the Σ3 (111)[1-10] symmetric tilt grain boundary in bcc Mo by r2SCAN -> min. Mo-Mo interatomic distance, d_min 2.44 Å